Calculations on cubic intermetallic MgRuPdIn (space group F-43m) with AM05 yield a mean atomic volume of 16 Å3/atom.
With LDA, we obtain for paramontroseite vanadium(IV) oxide (space group Pnma) a net spin moment of 0.3 μ_B/atom.
Calculations on monoclinic Pb3ZnSeTe3 (space group Pm) with r²SCAN yield a mh* (harmonic average over directions) of 0.572 m0.
With PET-OMAD-S (machine-learned potential), we obtain for YSc2Ga2N5 (space group R-3m) a bulk modulus B of 192 GPa.